DFT results

Formula; Space group; Theory; Mean hole effective mass mh* [mₑ]
GaSc2Sr2BaLiAs2O5; I-4m2, #119; r²SCAN, without spin-orbit coupling, averaged at 300 K, over all directions; 0.65